Calculated properties

Sc2Y3S7 [Cm, #8] | r²SCAN | N(E_F) 0.13 per eV per atom
Mo2PuSi2C [P4/mmm, #123] | r²SCAN | N(E_F) 0.33 per eV per atom